formula & symmetry & system & method & result \\
\hline
Ga2AlP2As & Cm & - & HSE06 & theoretical band gap 2.16 eV \\
Sn2HfO4 & P4_2/mbc & - & r²SCAN+rVV10 & theoretical band gap 2.07 eV \\
eta-AuSn4 & Ccce & -0.8% biaxial strain in the (001) plane & r²SCAN & density of states within about 0.2 eV of the Fermi level 0.398 states/eV per atom; energy relative to the unstrained cell 1.169 meV/atom; mean in-plane stress, positive in tension -0.927 GPa \\
CsNaIn2O2 & Cm & - & HSE06 & formation energy -1.00 eV per atom \\